DFT results

Crystal, Theory, Nearest-neighbour distance to Ru at the saddle point for the most facile hop [angstrom], Height above the topmost atom of the clean surface at the saddle point of the lowest-barrier hop [angstrom], Bader charge at the transition state for the most favourable hop [e], Magnitude of the adatom's Hirshfeld spin moment at the transition state of the lowest-barrier hop [μ_B]
a single Au adatom on Ru(10-10), PBEsol, 2.50, 1.72, -0.29, 0.00